| Crystal | Space group | System | Method | Remark | Result |
|---|---|---|---|---|---|
| bare monoclinic HfO2(-111) | - | surface Hf atom (bonded to 6 O, and to F of the adsorbate; 1.3 Å below the adsorbate-free surface's top heavy atom; one of 2 alike) beside intact adsorbed BF3, coverage 0.76 per nm² | HSE06 ΔSCF on r²SCAN+rVV10 geometries | its lab check passed, but had no case like this; its calibration, in a metal, may not carry over; less sure for a transition metal in a compound | core-level Hf 4f7/2 binding energy (from the vacuum level of the adsorbate-free surface, calibrated to one measured line) 21.81 eV |
| amorphous Al2O3 on amorphous InGa3Zn2O8 | - | O atom (bonded to 1 H at 1.00 Å, 1 Al at 1.74 Å and 1 In at 2.13 Å; bonded to the added H; 2.1 Å into the amorphous InGa3Zn2O8 from the interface) at N on O's site with added H (charge +6; 1.6 Å into the amorphous InGa3Zn2O8 from the interface) in a stack | HSE06 ΔSCF | atoms' shifts narrowly missed their lab check; one small model of the interface; includes a wider rearrangement of the stack; an unsure alignment | core-level O 1s binding-energy shift (relative to the same atom without the defect) 2.58 eV |
| α-cristobalite SiO2(101) with OSiMe3 and OH coverages of 2.4 and 2.4 nm⁻² | - | Sn atom (in a molecule with no bond to the surface; bonded to 4 N) of intact adsorbed Sn(NMe2)4, coverage 0.61 per nm² | r²SCAN ΔSCF on r²SCAN+rVV10 geometries | not checked against measurements; one of several forms of this termination; at best metastable, as a reacted form is lower | core-level Sn 3d5/2 binding-energy shift (relative to Sn bonded to 4 N in gaseous Sn(NMe2)4) -0.27 eV; initial-state part of the Sn 3d5/2 shift (relative to Sn bonded to 4 N in gaseous Sn(NMe2)4) 0.42 eV; final-state (screening) part of the Sn 3d5/2 shift (relative to Sn bonded to 4 N in gaseous Sn(NMe2)4) -0.69 eV |
| wurtzite zinc oxide | - | lithium on the zinc site neighboring sodium on the zinc site, in its lowest form at each charge | DD-r²SCAN | the pair may not be bound; not checked against measurements | lowest principal value of the elastic dipole (positive if it expands the crystal) (charge -2, Fermi level at the valence band top) 1.4 eV; middle principal value of the elastic dipole (positive if it expands the crystal) (charge -2, Fermi level at the valence band top) 1.8 eV; highest principal value of the elastic dipole (positive if it expands the crystal) (charge -2, Fermi level at the valence band top) 1.8 eV |
| silicon (Si) | Fd-3m, no. 227 | In dopant replacing Si at the Frank partial bounding an intrinsic stacking fault, Burgers vector 1/3⟨111⟩, line along ⟨110⟩, fault plane (111), core structure: 5/7 ring, with every atom fourfold, one defect per 15.4 Å of line | DFT-r2SCAN | not checked against measurements | transition level above the bulk valence band (+1/0, at the core) 0.40 eV; transition level above the bulk valence band (0/-1, at the core) 0.43 eV; transition level above the bulk valence band (0/-1, in the bulk) 0.07 eV |
| tetragonal SrTiO3 | I4/mcm | Co on Ti's site, charge 0, spin 1/2, about C1 symmetry, nucleus: O with 1 Co at 1.91 Å, 1 Ti at 1.98 Å and 4 Sr at 2.66 to 2.77 Å, 1.91 Å from the atom with the most spin | DFT-HSE06 | some of the distortion may be the host's own | principal ¹⁷O hyperfine value (smallest in size) -4.56 MHz; principal ¹⁷O hyperfine value (middle in size) -5.22 MHz; principal ¹⁷O hyperfine value (largest in size) 15.0 MHz; core-polarization part of the isotropic ¹⁷O hyperfine coupling -6.72 MHz |
| otherwise H-passivated C(110) diamond surface | - | reaction Cl* + H* → HCl(g) (recombinative desorption) at two bonded surface atoms (C-Cl and C-H), 1.07 nm² cell | transition-state theory on rev-vdW-DF2//r²SCAN+rVV10 | r2SCAN+rVV10 missed its lab check on barriers; a higher saddle may lie on the way; the products lie above the transition state; the saddle may be that of another motion | log10 of the rate constant of crossing the barrier in s⁻¹ (700 °C) 5.6; log10 of the rate constant of crossing the barrier in s⁻¹ (900 °C) 7.5; log10 of the rate constant of crossing the barrier in s⁻¹ (1100 °C) 8.9 |
| iridium (100) surface, bare before adsorption, with 0.9 × 10¹⁴ S atoms/cm² adsorbed | - | 1.18 nm² cell | rev-vdW-DF2//r²SCAN+rVV10 | r2SCAN+rVV10 missed its lab check on level shifts | work function 5.70 eV; change in work function from the unmodified surface -0.10 eV |
| wurtzite gallium nitride | P63mc, no. 186 | iron on the gallium site neighboring tin on the gallium site, net spin 5 μB at charge +1 and 4 μB at charge 0, in a metastable form at charge 0 | DFT-r2SCAN | such energies were too low in their lab check | vertical photoionization energy (electron release from charge 0) 0.82 eV; vertical emission energy if radiative (hole capture at charge 0) 1.55 eV |
| amorphous InGaZnO4 (cooled at 3 K/ps) | - | Ga atom (with a share of the trapped electrons; neighbours O at 1.91, 1.93 and 1.97 Å; nearest metal Zn at 2.42 Å; 3.77 Å from the defect) at interstitial H (charge -1; as a hydroxyl; nearest metals Zn at 2.5 Å, In at 2.6 Å, In at 2.7 Å, In at 2.7 Å and In at 2.7 Å) | LAK ΔSCF on r²SCAN geometries | not checked against measurements; a learned potential made the glass; metals trap two of the electrons, and in HSE06 such forms are almost never as stable as charge +1; includes a lasting rearrangement of the glass; without the cell's charged background, about 0.2 eV higher per unit of positive charge | core-level Ga 2p binding-energy shift (relative to its element's mean in the defect-free film) -0.62 eV |
| decomposition of adsorbed cyclic CH(O)CHCHCHCH to adsorbed cyclopentadienyl and adsorbed atomic oxygen on the (111) surface of copper | - | - | RPBE//rev-vdW-DF2 | not checked against measurements | reaction energy (each species adsorbed separately) -0.60 eV |
| cleavage of Si2H6* into SiH3SiH2* + H* on a tetragonal MoSi2(112) slab terminated by Si and pre-covered by 4.0 PF3 per nm² | - | 1.24 nm² cell | rev-vdW-DF2 | this method missed its lab check on clean surfaces' barriers; the layer has a lower arrangement that the search missed; the surface itself rearranges; counts from the reactant's rearranged layer; the top may be too high, as its layer is in a higher form than the reactant's; the search may have missed a lower arrangement of the layer; it binds differently on the clean surface | energy of the transition state less that on the clean surface, both relative to the gas -0.03 eV |
| B diffusion along the Σ13 (31-40)[0001] symmetric tilt grain boundary in hcp Ru | - | - | DFT-r2SCAN | this method missed its lab check | energy of the substitutional B above the most stable state of B there 0.59 eV; energy of the interstitial B above the most stable state of B there 0.00 eV |
| 4H-silicon carbide | - | interstitial cobalt, 4H polytype, charge -1, atom: Si with 4 C at 1.88 to 1.95 Å and 1 Co at 2.22 Å, 2.2 Å from the defect | HSE06 ΔSCF on r²SCAN geometries | such values missed their lab check; the frozen core may make Si's shifts 10 to 20% too large | core-level Si 2p binding-energy shift (relative to the same site in the perfect crystal) -0.53 eV; core-level Si 2p binding-energy shift (relative to the mean over Si's sites in the perfect crystal) -0.51 eV |
| wurtzite AlN | P63mc | Y on Al's site next to a vacancy of N, charge +2, spin 1/2, about Cs symmetry, nucleus: Al with 4 N at 1.82 to 2.22 Å, 3.82 Å from the atom with the most spin | DD-PBE0 on HSE06 geometries | - | quadrupole coupling eQVzz/h of ²⁷Al 23.2 MHz; net spin on the atom (in its Voronoi cell) 0.051 electrons |
| amorphous In-Ga-Zn oxide (In:Ga:Zn = 1:2:1) | - | In atom (bonded to 5 O; 3.78 Å from the defect) at interstitial H (charge +1; as a hydroxyl; nearest metals Zn at 2.4 Å, Ga at 2.5 Å, In at 2.7 Å, Zn at 2.8 Å and Zn at 2.9 Å) | DFT-r2SCAN | such values missed their lab check, which had only other elements; a learned potential made the glass | quadrupole coupling C_Q of ¹¹⁵In 297 MHz; field-gradient asymmetry η 0.62 |
| gas-phase addition step Mo((CH3)3CN)2(N(CH3)2)2 + SiH4 → Mo((CH3)3CNH)((CH3)3CN)(N(CH3)2)2(SiH3) | - | - | PBE0-D3(BJ)//ωB97X-D3(BJ) | not checked against measurements | reaction enthalpy at 298 K 20.1 kJ/mol |
| amorphous mixed oxide of indium, gallium and zinc in the atomic proportions 10:1:1 | - | In atom (bonded to 6 O; 3.72 Å from the defect) at an O vacancy (charge +2; the missing O was bonded to 4 In; nearest metals In at 2.3 Å, In at 2.5 Å, In at 2.5 Å, In at 3.1 Å and In at 3.6 Å) | HSE06 on r²SCAN geometries | such values missed their lab check, which had only other elements; a learned potential made the glass; the sign means little, as η is near 1 | quadrupole coupling C_Q of ¹¹⁵In 307 MHz |
| NaCl-type Al0.67Sc0.33N with 8.33% Mg and 8.33% Si substitution on the cation sublattice | - | stress-free, one quasi-random Al24Sc16Si4Mg4N48 cell | DFT (LDA) | not checked against measurements | lattice constant a 4.184 Å |
| pristine GaAs(110) after adsorption of 2.2 HBr/nm² | - | removal of one surface atom as AsBr3(g), 1.35 nm² cell | rev-vdW-DF2//r²SCAN+rVV10 | not checked against measurements; an upper bound | removal energy (at the easiest site found, with any ligands taken from the surface) 4.95 eV |
| excess Ti atom dissolved in methylated organosilicate (SiCOH), one –CH3 per Si | - | mean over cells' lowest sites | PBEsol on r²SCAN geometries | not checked against measurements; the glass is a bond-switching model; this method may prefer other sites | transition level above valence band (+1/0) 2.73 eV |
| the reaction HfCp(NH)Cl* → HfCpNCl* + H* on Hf/N-terminated HfN(100) | - | - | r²SCAN+rVV10//rev-vdW-DF2 | this method puts whole depositions too far uphill | reaction energy (each species adsorbed separately) 0.22 eV |
| H3PO4-mediated hydrolysis of the Si-O bond in the Si(CF3)(OH)2-OSiH3 cluster (low-k film or silane monolayer model) in aqueous solution | - | 3 further explicit waters, etchant at 1 mol/L, an alternative to the lowest path found, associative path | ωB97M-V/SMD//B3LYP-D4 | this method missed its lab check | Gibbs energy barrier at 25 °C (largest rise from the reactants or any minimum reached first) 56.1 kJ/mol |
| vacancy-compensated Er-doped Pca2₁ Hf0.5Zr0.5O2, Er on 6.25% of cation sites and vacancies on 1.56% of O sites | - | (001) film at 0% biaxial strain, one quasi-random Hf15Zr15Er2O63 cell, uniform polarization reversal through the tetragonal structure | DFT (LDA) | not checked against measurements | switching barrier 40.7 meV per formula unit; energy of the reversed state relative to the start, with the dopants left in place 13.1 meV per formula unit; spontaneous polarization (half the charge switched along c) 51.4 μC/cm² |